Simulation summary

According to HSE06, the (11-20) surface of BP [R-3m] (6.4 Å film) has an ionization energy of 5.66 eV.

At the PBE level, Al4P3Sb [Pmm2] (remark: doubtful) shows a mean electronic relative permittivity of 9.329.

According to optB88-vdW, Cd substituting for Mn in MnS [R-3m] (1 in 14) has a net spin moment of the cell of 5 μB and a largest spin moment on one atom of 4.317 μB.

At the vdW-DF-C09 level, HfCl4 [No. 13] (remark: doubtful: it includes the strain energy of another functional's geometry) shows an energy of formation of -2.10 eV/atom. As measured, it has a formation enthalpy of -237 kcal/mol (298 K).

At the LDA level, a Tl dopant on a Hg site (Tl_{Hg}) in ordered Mg0.5Hg0.5Se0.5Te0.5 [No. 160] (Tl doping level: 14.3%) (remark: doubtful) shows a net spin moment of the cell of 0.000 μB and a largest spin moment on one atom of 0.000 μB.

At the PBEsol level, a 2D sheet of ordered In0.5Ga0.5Se (remark: doubtful) shows an electron affinity of 4.68 eV.

According to PBE, the (11-20) TaNbCP surface [No. 187] (film 6.1 angstroms in thickness) (remark: doubtful: the cells may differ in a second way, such as a distortion that only some of them made, so their differences needn't come from the stated change) has a mean distance to the nearest neighbour of 2.222 Å and a shortest distance between two atoms of 2.038 Å.

According to WC, Mg substituting for Zn (next to 9 Al and 3 Zn) in Zn3Al5 [P2/m] (16.7% Mg) has a density of states within about 0.4 eV of the Fermi level of 0.347 states/eV per atom.

At the PBE level, the (110) LiAg2Ga surface [No. 225] (film 6.8 angstroms in thickness) shows a surface energy of 0.75 J/m2.

According to PBE+D3(BJ), ordered BiSbS1.5Te1.25Se0.25 [No. 6] has a volume of 27.9 Å³/atom.

At the PBEsol level, the (10-10) NbSiC2 surface [No. 186] (film 5.5 angstroms in thickness) shows a density of states within about 0.2 eV of the Fermi level of 0.475 states/eV per atom.

At the AM05 level, a 2D sheet of MoSe2 shows an ionization energy of 5.30 eV.